rigid-ion Morse (force field) gives Mg5ZnO6 [Cmmm] (+1% biaxial strain in the (001) plane) a total energy per atom referenced to zero strain of 1.847 meV per atom and a half-trace of the in-plane stress tensor (compression negative) of 3.047 GPa.

MACE-MPA-0 (machine-learned potential) predicts that C14 Laves phase ThMn2 (+3% [0001]/[1-100] shear strain) has a total energy per atom referenced to zero strain of 0.876 meV per atom and a τ of 0.542 GPa.

MACE-MPA-0+D3(BJ) (machine-learned potential) predicts that 8H-SiC (+1.5% [11-20] uniaxial strain, lateral dimensions fixed) has a total energy per atom referenced to zero strain of 3.250 meV per atom and a uniaxial normal stress (compression negative) of 6.657 GPa.

MACE-MPA-0 (machine-learned potential) predicts that half-Heusler MgAgSb (+1.2% isotropic strain within the (001) plane) has a total energy per atom referenced to zero strain of 0.907 meV per atom and a half-trace of the in-plane stress tensor (compression negative) of 0.508 GPa.

PET-MAD-S 1.6 (machine-learned potential) gives the Y-Ru compound Y3Ru [#62] (-3% isotropic strain within the (001) plane) a total energy per atom referenced to zero strain of 13.57 meV per atom and a half-trace of the in-plane stress tensor (compression negative) of -2.803 GPa.

LDA gives In5GaP6 (indium gallium phosphide) [#6] (uniaxial [010] strain of -3%) a total energy per atom referenced to zero strain of 6.855 meV per atom and a uniaxial normal stress (compression negative) of -3.057 GPa.

MACE-MPA-0+D3(BJ) (machine-learned potential) predicts that w-BN [#186] (uniaxial [0001] strain of +3%) has a total energy per atom referenced to zero strain of 14.82 meV per atom and a uniaxial normal stress (compression negative) of 26.35 GPa.

PBE gives SiGe3 [#115] (+3.6% biaxial (001) strain at constant perpendicular cell length) a total energy per atom referenced to zero strain of 25.93 meV per atom and a half-trace of the in-plane stress tensor (compression negative) of 4.635 GPa.

PBEsol predicts that In4PAs2Sb [Amm2] (+6.75% shear strain between [001] and [100]) has a total energy per atom referenced to zero strain of 13.55 meV per atom and a τ of 2.231 GPa.

PET-OMat-S (machine-learned potential) predicts that BaCaCd4Sb4 (barium calcium cadmium antimonide) [#10] (uniaxial [010] strain of +1.5%) has a total energy per atom referenced to zero strain of 1.083 meV per atom and a uniaxial normal stress (compression negative) of 0.733 GPa.

PBE gives TiSO5 [#62] (-1.6% isotropic strain within the (100) plane) a total energy per atom referenced to zero strain of 4.122 meV per atom and a half-trace of the in-plane stress tensor (compression negative) of -2.698 GPa.

PET-OMAD-S (machine-learned potential) gives PdAuSn8 [C222] (+3% biaxial strain in the (100) plane) a total energy per atom referenced to zero strain of 11.55 meV per atom and a half-trace of the in-plane stress tensor (compression negative) of 2.379 GPa.

PET-OMat-S (machine-learned potential) gives the Ag-In compound AgIn [#123] (-1% isotropic strain within the (100) plane) a total energy per atom referenced to zero strain of 0.148 meV per atom and a half-trace of the in-plane stress tensor (compression negative) of -0.096 GPa.

LDA gives CdHgSSe [#156] (uniaxial [11-20] strain of +1.5%) a total energy per atom referenced to zero strain of 0.680 meV per atom and a uniaxial normal stress (compression negative) of 0.591 GPa.

PBE0 gives SnO2 (tin oxide) [#152] (+1% isotropic strain within the (10-10) plane) (remark: doubtful: it includes the strain energy of another functional's geometry) a total energy per atom referenced to zero strain of 1.269 meV per atom.

PBE gives CsPbCl2Br perovskite [#123] (+1.2% isotropic strain within the (100) plane) a total energy per atom referenced to zero strain of 1.713 meV per atom and a half-trace of the in-plane stress tensor (compression negative) of 0.570 GPa.

PET-OMat-S (machine-learned potential) gives MgTaNbO6 (magnesium tantalum niobium oxide) [#113] (-3.6% isotropic strain within the (001) plane) a total energy per atom referenced to zero strain of 30.25 meV per atom and a half-trace of the in-plane stress tensor (compression negative) of -11.77 GPa.

PET-MAD-S 1.6 (machine-learned potential) predicts that a sheet of WMoS4 (-0.75% uniaxial strain in its plane, at right angles to a shortest lattice vector) has a total energy per atom referenced to zero strain of 0.680 meV per atom and a uniaxial stress as force per unit width (positive for tension) of -0.990 N/m.

PET-MAD-S 1.6 (machine-learned potential) gives cubic ZrN (-1.2% isotropic strain within the (001) plane) a total energy per atom referenced to zero strain of 5.909 meV per atom and a half-trace of the in-plane stress tensor (compression negative) of -6.749 GPa.

PET-MAD-S 1.6 (machine-learned potential) predicts that Ruddlesden-Popper Sr2ZrO4 [I4/mmm] (+0.8% biaxial strain in the (001) plane) has a total energy per atom referenced to zero strain of 1.516 meV per atom and a half-trace of the in-plane stress tensor (compression negative) of 1.928 GPa.

PBE predicts that K2TaNbO6 (potassium tantalum niobium oxide) [#123] (+1.8% [001]/[100] shear strain) (remark: doubtful: it includes the strain energy of another functional's geometry) has a total energy per atom referenced to zero strain of 1.459 meV per atom.

PBE+D3(BJ) predicts that ZrPtSe4 [P2/c] (+0.5% biaxial strain in the (100) plane) has a total energy per atom referenced to zero strain of 0.379 meV per atom and a half-trace of the in-plane stress tensor (compression negative) of 0.531 GPa.

LDA predicts that ScGaAlN3 (scandium gallium aluminum nitride) [#44] (-1% isotropic strain within the (001) plane) has a total energy per atom referenced to zero strain of 3.709 meV per atom and a half-trace of the in-plane stress tensor (compression negative) of -5.777 GPa.

r²SCAN gives Sr2HfTiO6 (strontium hafnium titanium oxide) [#38] (+3% isotropic strain within the (001) plane) a total energy per atom referenced to zero strain of 23.05 meV per atom and a half-trace of the in-plane stress tensor (compression negative) of 8.963 GPa.

GFN1-xTB (tight binding) gives GaAl2P2As [#44] (+1.5% [001]/[100] shear strain) a total energy per atom referenced to zero strain of 0.710 meV per atom and a τ of 0.694 GPa.

revTPSS gives cubic BaTiO3 [#221] (+2.25% [110]/[001] shear strain) a total energy per atom referenced to zero strain of 2.585 meV per atom and a τ of 2.827 GPa.

PET-OMat-S (machine-learned potential) predicts that Zn3SSeTe [#156] (+1.5% isotropic strain within the (0001) plane) has a total energy per atom referenced to zero strain of 3.493 meV per atom and a half-trace of the in-plane stress tensor (compression negative) of 1.512 GPa.

MACE-MPA-0 (machine-learned potential) gives HfZrMoN3 (hafnium zirconium molybdenum nitride) [#156] (+1.2% isotropic strain within the (0001) plane) a total energy per atom referenced to zero strain of 4.627 meV per atom and a half-trace of the in-plane stress tensor (compression negative) of 5.404 GPa.

PET-OMat-S+D3(BJ) (machine-learned potential) gives WMo3S8 (tungsten molybdenum sulfide) [#187] (+2% biaxial (0001) strain at constant perpendicular cell length) a total energy per atom referenced to zero strain of 11.45 meV per atom and a half-trace of the in-plane stress tensor (compression negative) of 5.093 GPa.

PBEsol gives Sn4S5SeTe2 [#8] (+1.5% isotropic strain within the (010) plane) a total energy per atom referenced to zero strain of 1.998 meV per atom and a half-trace of the in-plane stress tensor (compression negative) of 0.847 GPa.

r²SCAN gives the Ag-Cu-Sn compound AgCu2Sn [#6] (uniaxial [001] strain of +1.2%) (remark: doubtful) a total energy per atom referenced to zero strain of 0.312 meV per atom.

PET-OMat-S+D3(BJ) (machine-learned potential) predicts that rock-salt NaF [#225] (-2% isotropic strain within the (111) plane) has a total energy per atom referenced to zero strain of 3.073 meV per atom and a half-trace of the in-plane stress tensor (compression negative) of -2.029 GPa.